Within r²SCAN+rVV10 with HSE06 band edges, a vacancy on the selenium sublattice in rock-salt CaSe (space group Fm-3m) (remark: further charges may be stable) is found to have a no. of unpaired electrons for defect charge +2 of 0.00, a no. of unpaired electrons for defect charge +1 of 1 and a no. of unpaired electrons for defect charge 0 of 0.00.

Within r²SCAN+rVV10, the (110) surface of antifluorite Rb2O (space group Fm-3m) (ending in Rb2O over Rb2O) is found to have a shift of the outer Rb atoms toward the vacuum, relative to the slab midplane of 0.08 angstrom and a shift of the outer O atoms toward the vacuum, relative to the slab midplane of -0.26 angstrom.

Tb on Ca's site in scheelite-type CaMoO4 (space group I41/a) was studied in r²SCAN with HSE06 band edges (remark: further charges may be stable), where its photoluminescence linewidth at 300 K for recombination of a valence-band hole with the defect in charge state 0 equals 0.67 eV.

Within r²SCAN+rVV10 with HSE06 band edges, N on S's site in Ge4Se3S (space group P-1) (in the growth that favours it most) (remark: further charges may be stable) is found to have a formation energy in the +1 charge state with the Fermi level at the valence band maximum of 2.63 eV, a formation energy in the 0 charge state with the Fermi level at the valence band maximum of 2.32 eV and a formation energy in the -1 charge state with the Fermi level at the valence band maximum of 2.49 eV.